Compound & Symmetry & Case & Theory & Result \\
\hline
NiTiSi$_2$ & No. 59 & (001) face, film 9.7 angstroms in thickness & PBEsol & work function 3.65 eV \\
Ni$_3$S$_2$ & No. 155 & (0001) face, film 7.0 angstroms in thickness & PBE & work function 5.26 eV \\
PbSn$_3$S$_4$ & No. 221 & - & MS2 & theoretical band gap 0.00 eV \\
FeCl$_2$ & No. 166 & sheet, 1-layer-thick film & rev-vdW-DF2 & magnetic moment 1.33 μB per atom \\
TaVC$_2$ & - & (11-20) film, ~9 Å slab cut parallel to {110} of the cubic parent structure, with W occupying the outermost V sites & PBE & theoretical band gap 0.00 eV \\
B1 CaS & - & (001) face, film 8.5 angstroms in thickness & PBEsol & mean distance to the nearest neighbour 2.784 Å; distance between the film's outermost nuclei 5.676 Å; shortest distance between two atoms 2.750 Å \\
TiVGe2Si2 & C2 & (100) surface, 6.3 Å film & PBEsol & mean distance to the nearest neighbour 2.509 Å; distance between the film's outermost nuclei 4.519 Å; shortest distance between two atoms 2.408 Å \\
SnZnTe$_2$ & No. 123 & - & vdW-DF & volume 31.3 Å³ per atom \\
WP & P-6m2 & neutral W interstitial, 36-atom cell & PBEsol & largest shift of a host atom 0.369 Å \\
CdPbTe$_2$ & No. 160 & - & LDA & theoretical band gap 0.52 eV \\
Sn$_4$AuPd$_6$Ag & No. 164 & neutral missing Sn atom (VSn) (next to 3 Ag and 8 Pd), 36-atom supercell & r²SCAN & density of states within about 0.4 eV of the Fermi level 0.397 states/eV per atom \\
WGeSi & No. 107 & - & LDA & density of states within about 0.2 eV of the Fermi level 0.162 states/eV per atom; mean Fermi velocity 4.908 10⁵ m/s \\